DFT results

Crystal & Case & Theory & Remark & Result \\
\hline
CH$_{3}$N(CH$_{2}$)CH$_{2}$CH(CH$_{3}$)O/δ-Ni$_{2}$Si(100) (Ni-terminated, axes b < a < c) & - & rev-vdW-DF2 & - & shortest C-Ni distance (adsorbate C, surface Ni) 1.94 Å; shortest N-Ni distance (adsorbate N, surface Ni) 1.99 Å; shortest O-Si distance (adsorbate O, surface Si) 1.73 Å; shortest O-Ni distance (adsorbate O, surface Ni) 2.15 Å; longest C-N bond length in the adsorbate 1.48 Å; maximum C-C bond length within the adsorbate 1.56 Å \\
CF adsorbed on the clean NiAl(110) surface & undissociated, 1.08 molecules/nm² & rev-vdW-DF2 & at best metastable, as a reacted form is lower in r2SCAN+rVV10 & shortest adsorbate–surface C–Ni distance 1.92 Å \\
adsorbed CHNHCHC on Ni(111) & - & rev-vdW-DF2 & - & shortest C-Ni distance (adsorbate C, surface Ni) 1.82 Å; carbon–carbon bond length in the adsorbate 1.41 Å; longest C-H bond length in the adsorbate 1.10 Å; longest C-N bond length in the adsorbate 1.40 Å; N-H bond length of the adsorbed species 1.02 Å \\